Formula  Space group  Case  Theory  Remark  Harmonic average of the effective mass of holes over crystal directions [m_0]
C8H2Cl4O4  C2/m, monoclinic  under 4.5 GPa pressure  rVV10  doubtful  2.707